First-principles data

| Formula | Space group | System | Functional | Density of states within about 0.4 eV of the Fermi level [states/eV per atom] |
|---|---|---|---|---|
| InTe (indium telluride) | Fm-3m, cubic | neutral In on the Te site, supercell size: 32 atoms | r2SCAN | 0.393 |